DFT results

compound & space group & theory & computed smallest direct gap [eV] \\
\hline
CsBaBi & P6_3/mmc & HSE06 & 0.93 \\